Calculated properties

Task: estimate the RPBE result for a regular Si-O bond near the interface of monoclinic HfO2(001) on amorphous SiO2 (0.6 Å into the amorphous SiO2 from interface 1, total charge 0, reaction: Si-O + NH3 → Si-NH2 + H-O) (remark: one path at one site in one model; the bonds that change differ from those named; not checked against measurements).
Answer: reaction energy (negative = exothermic) 0.30 eV

Task: estimate the HISS result for an N dangling bond (backed by two Si) near the interface of Si3N4 on the polar faces of GaN (2.7 Å into the amorphous Si3N4 from interface 1, the Ga face, (0001), of GaN against Si3N4, total charge 0, reaction: N-H + H′2 → N-H′ + HH′) (remark: one path at one site in one model; only one step of a longer route, starting from an intermediate; not checked against measurements).
Answer: reaction energy (negative = exothermic) 0.00 eV

Q: What does hybrid DFT (HSE06) give for a Si dangling bond (backed by three Si) near the interface of SiO2 on Si(001) (model 3) (0.8 Å into the Si from interface 2, total charge 0, reaction: Si• + H2O → Si-OH + H) (remark: one path at one site in one model; the bonds that change differ from those named; the released atom ends up bonded, not free; the reactants have a lower arrangement; the products have a lower arrangement; not checked against measurements)?
A: The reaction energy (negative = exothermic) is 0.06 eV.

Task: estimate the hybrid DFT (HSE06) result for an O vacancy near the interface of SiO2 on the polar faces of Al0.25Ga0.75N (5.9 Å into the amorphous SiO2 from interface 1, the metal face, (0001), of Al0.25Ga0.75N against SiO2, total charge 0, reaction: among the atoms of Si-Si + a free H atom, a step that forms Si-H) (remark: one path at one site in one model; the start was held apart, and is no minimum; not checked against measurements).
Answer: reaction energy (negative = exothermic) -3.23 eV